Simulation summary

crystal	space group	system	theory	formation energy [eV per atom]
AgAuIn4	P-3m1, no. 164	4 + 4 superlattice	DFT-PBEsol	-0.05
Cu2InAlS2TeSe	P1, no. 1	1 + 1 superlattice	DFT-PBEsol	-0.50
AlInB4	Pmma, no. 51	2 + 2 superlattice	DFT-PBEsol	0.31
BaMgPb	Pnma, no. 62	-	DFT-PBEsol	-0.52